Simulation summary

r2SCAN meta-GGA predicts that orthorhombic Ge3MgNi (Cmmm) has an average interband contribution to Im(ε) in the 800–2500 nm range of 33. r2SCAN meta-GGA predicts that HfTiPd (I4mm) has a shortest Ti–Pd distance of 2.75 Å and a shortest Hf–Pd distance of 2.87 Å. r2SCAN+rVV10 predicts that TiMo2Te6 (C2/m) has a number of electrons in occupied 5p states per Te atom of 4.2 and a band center ε_5p − EF of occupied Te states of -3.01 eV. HSE06 hybrid DFT gives monoclinic Li2Mn(SO4)2 (lithium manganese sulfate) (P21/c) a theoretical minimum direct band gap of 6.42 eV.